Calculated properties

At the PBEsol level, GaIn2P3(100) (I-4m2) (4.0 Å slab) shows a CBM depth below vacuum of 3.87 eV.

At the PBEsol level, Al2GaInSb4(11-20) (R3m) (8.8 Å slab) shows a CBM depth below vacuum of 4.08 eV.

At the HSE06@PBE level, GeSiO4(100) (C2/m) (13.1 Å slab) shows a CBM depth below vacuum of 5.69 eV.

At the HSE06@PBE level, the (001) surface of B-Ta2O5 (C2/c) (8.0 Å film) shows a CBM depth below vacuum of 4.64 eV. Experiment gives Ta2O5 (phase not stated) an electron affinity of 3.3 eV.

At the HSE06 level, a (001) film of GeO2 (about 9 Å thick, with Se for the outermost O) shows a CBM depth below vacuum of 4.74 eV.

According to r2SCAN, the (11-20) surface of SnGe3 (P3m1) (8.3 Å film, hydrogen-capped) has a CBM depth below vacuum of 3.39 eV.

At the HSE06 level, a 2D sheet of TiHf3S8 (P2/m) (2-layer) shows a CBM depth below vacuum of 5.19 eV.

According to HSEsol, tetragonal indium(II) telluride(100) (4.3 Å slab) has a CBM depth below vacuum of 4.29 eV.

According to HSE06, SiGe(11-20) (P3m1) (5.9 Å thick hydrogen-passivated film) has a CBM depth below vacuum of 2.97 eV.

According to revPBE+D3(BJ), In3PAsSb(100) (Imm2) (4.4 Å slab) has a CBM depth below vacuum of 3.43 eV.

According to PBEsol, AlGaInP3(010) (Imm2) (4.0 Å slab) has a CBM depth below vacuum of 3.91 eV.

At the LAK level, a 2D sheet of Ga2InSe3 (remark: doubtful) shows a CBM depth below vacuum of 3.52 eV.

At the r2SCAN level, a 2D sheet of ZrHfS2Se2 (Cm) (2-layer) (remark: doubtful) shows a CBM depth below vacuum of 5.13 eV.

According to PBE, aluminium monoxycarbide(11-20) (P-6m2) (5.1 Å slab) has a CBM depth below vacuum of 2.96 eV.

According to PW91, a sheet of Sb4S3SeTe2 (remark: doubtful) has a CBM depth below vacuum of 4.36 eV.

According to HSE06@PBE, cotunnite-type strontium dihydride(001) (18.0 Å slab) has a CBM depth below vacuum of 1.01 eV.

According to PBE+D4, the (001) surface of CsAgCl2 (Cmcm) (11.6 Å film) has a CBM depth below vacuum of 2.76 eV.

At the PBE level, wurtzite lithium iodide(10-10) (4.0 Å slab) shows a CBM depth below vacuum of 1.85 eV. When LiI (Fm-3m) is measured, the electron affinity is 1.4 eV.

At the PBE level, ZnCd3S2Se2(010) (Cm) (4.2 Å slab) shows a CBM depth below vacuum of 3.81 eV.

According to rev-vdW-DF2, a 2D sheet of α-molybdic oxide (Pnma) (2-layer) has a CBM depth below vacuum of 6.99 eV. In experiments on MoO3 (Pnma), the electron affinity is 6.4 eV.

At the r2SCAN+D3(BJ) level, a 2D sheet of AlInCdS4 (R3m) (2-layer) (remark: doubtful) shows a CBM depth below vacuum of 3.88 eV.

At the AM05 level, the (100) surface of NaAlSi (P4/nmm) (4.1 Å film) shows a CBM depth below vacuum of 2.32 eV.

According to r2SCAN, a sheet of Pb3SnO4 (Pmm2) (2 layers) (remark: doubtful) has a CBM depth below vacuum of 3.18 eV.

According to revPBE+D3(BJ), chalcopyrite SnMgAs2(110) (4.3 Å slab) has a CBM depth below vacuum of 4.04 eV.